At the HSE06 ΔSCF on r2SCAN+rVV10 geometries level, a Cl atom (bonded to Hf, and to 2 Hf of the surface) of intact adsorbed HfCl4 on pristine monoclinic HfO<sub>2</sub>(001) (coverage = 0.95/nm2) (remark: not checked against measurements; the surface is metastable, as it has a lower form; partly dissociated, with a bond stretched by over 18%; a bond of the surface opens) shows a Cl 2p3/2 XPS chemical shift referenced to the Cl atom bonded to Hf in the free HfCl<sub>4</sub> molecule of -1.11 eV.

According to r2SCAN ΔSCF on r2SCAN+rVV10 geometries, a Cl atom (in Cl5W; bonded to W, and to Al of the surface; Cl-W 2.53 Å, Cl-surface Al 2.29 Å) of reacted WCl6 (split into Cl5OW (with O from the slab, on Al) and Cl (on Al)) on clean (0001)-oriented α-Al<sub>2</sub>O<sub>3</sub> surface (coverage = 0.73/nm2) (remark: not checked against measurements; other products may be lower) has a Cl 2p3/2 XPS chemical shift referenced to the Cl atom bonded to W in the free WCl<sub>6</sub> molecule of -0.89 eV, an initial-state term of ΔE<sub>B</sub>(Cl 2p3/2) relative to Cl attached to W in WCl<sub>6</sub> gas of -0.54 eV and a final-state component ΔE<sub>final</sub> of the Cl 2p3/2 shift from Cl bonded to W in WCl<sub>6</sub> gas of -0.35 eV.

At the HSE06 ΔSCF on r2SCAN+rVV10 geometries level, a Cl atom (bonded to Ta; Cl-Ta 2.26 Å) of intact adsorbed TaCl5 on a-SiO<sub>2</sub> (4.1 OH/nm²) (coverage = 0.69/nm2) (remark: not checked against measurements; one small patch, and a learned potential made the glass; the surface is metastable, as it has a lower form) shows a Cl 2p3/2 core-electron binding-energy shift relative to molecular TaCl<sub>5</sub> in the gas phase, Cl bound to Ta, mean over 5 atoms of -0.89 eV.

According to HSE06 ΔSCF on r2SCAN+rVV10 geometries, a Cl atom (in Cl3Si; bonded to Si, and to La of the surface; one of 3 alike) of reacted SiCl4 (split into Cl3Si (on La and O) and Cl (on La)) on unfunctionalized (0001) face of hexagonal La<sub>2</sub>O<sub>3</sub> (coverage = 0.83/nm2) (remark: not checked against measurements; other products may be lower; a little less sure, as it converged slowly) has a Cl 2p3/2 XPS chemical shift referenced to the Cl atom bonded to Si in the free SiCl<sub>4</sub> molecule of -1.35 eV.

According to r2SCAN ΔSCF on r2SCAN+rVV10 geometries, a Cl atom (bonded to Mo; one of 2 alike) of intact adsorbed MoOCl4 on monoclinic ZrO<sub>2</sub>(-111) hydroxylated to 4.5 bridged OH groups/nm² (coverage = 0.75/nm2) (remark: not checked against measurements; a bond of the surface opens) has a Cl 2p3/2 XPS chemical shift referenced to the Cl atom bonded to Mo in the free MoOCl<sub>4</sub> molecule of -2.95 eV, an initial-state term of ΔE<sub>B</sub>(Cl 2p3/2) relative to Cl attached to Mo in MoOCl<sub>4</sub> gas of -1.92 eV and a final-state component ΔE<sub>final</sub> of the Cl 2p3/2 shift from Cl bonded to Mo in MoOCl<sub>4</sub> gas of -1.03 eV.

According to PBEsol ΔSCF on r2SCAN+rVV10 geometries, a Cl atom (in AlCl2; bonded to Al; accepting an H bond from O) of the adsorbed product of the step O-H* + AlCl3 → O-AlCl2* + HCl on a-Ta<sub>2</sub>O<sub>5</sub> (4.7 OH/nm²) (coverage = 0.79/nm2) (remark: not checked against measurements; one small patch, and a learned potential made the glass; the surface is metastable, as it has a lower form; the product may have lower forms) has a Cl 2p3/2 XPS chemical shift referenced to the Cl atom bonded to Al in the free AlCl<sub>3</sub> molecule of -3.28 eV.

At the HSE06 ΔSCF on r2SCAN+rVV10 geometries level, a Cl atom (bonded to Al; accepting 3 H bonds from N; one of 2 alike) of intact adsorbed AlCl3 on AlN(10-10) fully covered with Al-NH<sub>2</sub> and N-H groups (one NH<sub>2</sub> per top Al, one H per top N) (coverage = 1.08/nm2) (remark: not checked against measurements) shows a Cl 2p3/2 XPS chemical shift referenced to the Cl atom bonded to Al in the free AlCl<sub>3</sub> molecule of -4.31 eV.

At the RPBE ΔSCF on r2SCAN+rVV10 geometries level, a Cl atom (bonded to P; one of 3 alike) of intact adsorbed PCl3 on Ru(0001) surface with a monolayer of hydrogen adsorbed at fcc hollow sites (coverage = 0.99/nm2) (remark: not checked against measurements) shows a BE(Cl 2p3/2) + Φ(adsorbate-free surface) − BE(Cl 2p3/2, Cl bonded to P in PCl<sub>3</sub> gas) of -2.14 eV.

According to HSE06 ΔSCF on r2SCAN+rVV10 geometries, a Cl atom (bonded to Ge of the surface) of reacted BCl3 (split into BCl2HO (with OH from the slab, with no bond to the surface) and Cl (on Ge)) on Ge(100)-2×1 surface saturated with H–Ge–Ge–OH dimers, all oriented the same way within a row (coverage = 0.78/nm2) (remark: not checked against measurements; other products may be lower) has a Cl 2p3/2 XPS chemical shift referenced to the Cl atom bonded to B in the free BCl<sub>3</sub> molecule of -3.60 eV.

According to HSE06 ΔSCF on r2SCAN+rVV10 geometries, a Cl atom (in Cl4Ta; bonded to Ta; accepting an H bond from O; one of 2 alike) of reacted TaCl5 (split into Cl4Ta (on In and O) and Cl (on Ga)) on a-InGaZnO<sub>4</sub> (6.9 OH/nm²) (coverage = 0.86/nm2) (remark: not checked against measurements; one small patch, and a learned potential made the glass; the surface is metastable, as it has a lower form; other products may be lower) has a Cl 2p3/2 core-electron binding-energy shift relative to molecular TaCl<sub>5</sub> in the gas phase, Cl bound to Ta, mean over 5 atoms of -2.41 eV.

According to RPBE ΔSCF on r2SCAN+rVV10 geometries, a Cl atom (bonded to Mo, and to Ti of the surface; one of 3 alike) of intact adsorbed MoOCl4 on clean TiN(100) surface (coverage = 0.86/nm2) (remark: not checked against measurements; partly dissociated, with a bond stretched by over 18%; may be in another magnetic state) has a BE(Cl 2p3/2) + Φ(adsorbate-free surface) − BE(Cl 2p3/2, Cl bonded to Mo in MoOCl<sub>4</sub> gas) of -4.47 eV.

According to PBEsol ΔSCF on r2SCAN+rVV10 geometries, a Cl atom (bonded to B, and to Ta of the surface; one of 2 alike) of intact adsorbed BCl3 on bare cubic TaN(100), distorted (coverage 0.65 per nm²) (remark: not checked against measurements; the thin slab distorts; the surface is metastable, as it has a lower form; the slab is probably too thin, so it may be 0.4 eV off; a bond of the surface opens) has a BE(Cl 2p3/2) + Φ(adsorbate-free surface) − BE(Cl 2p3/2, Cl bonded to B in BCl<sub>3</sub> gas) of -3.04 eV.